Simulation summary

We ran DFT-r2SCAN on NbS2Sn (P63/mmc, No. 194) and found that its a is 3.342 Å and its c-axis lattice parameter is 17.47 Å. When NbS2Sn (P63/mmc) is measured, a = 3.324, c = 17.37 Å (hexagonal, Sn-intercalated NbS2). We ran HSE06@PBE on a (100)-oriented surface of CdS2SeZn2 (Imm2, No. 44) (film thickness 3.9 Å) and found that its theoretical minimum direct energy gap is 3.340 eV. When a (0001)-oriented surface of quartz (O2Si) (P3221, No. 154) (film thickness 5.5 Å) is calculated with PBE+D3(BJ), the E_vac − E_CBM is 4.8 eV. When O2Si (phase not stated) is measured, the electron affinity is 0.9 eV. When CHfN2Zr2 (Imm2, No. 44) is calculated with PET-MAD-S 1.6 (machine-learned potential), the formation energy per atom is -1.7 eV/atom. We ran DFT-r2SCAN on a (11-20)-oriented surface of CuNi3Sn2 (P-6m2, No. 187) (film thickness 6.5 Å) (remark: doubtful: it includes the strain energy of another functional's geometry) and found that its surface energy per unit area is 1.1 J/m2. We ran r²SCAN+rVV10 on a 2D slab of C (R-3m, No. 166) (3-layer slab) and found that its mean NN distance is 1.419 Å, its thickness t measured between outermost atomic centres is 6.960 Å and its mean interlayer spacing ⟨d⟩ is 3.480 Å. When ZrTi3O8 (Pm) is calculated with DFT (LDA), the average volume per atom is 17 A^3/atom. When a 2D slab of berndtite (S2Sn) (P-3m1, No. 164) (2-layer slab) is calculated with DFT (LDA), the E_vac − E_CBM is 5.6 eV. Experimentally, S2Sn (P-3m1) has an electron affinity of 4.16 eV (single crystal, 300 K, slight surface contamination, possible band bending, XPS and IPES).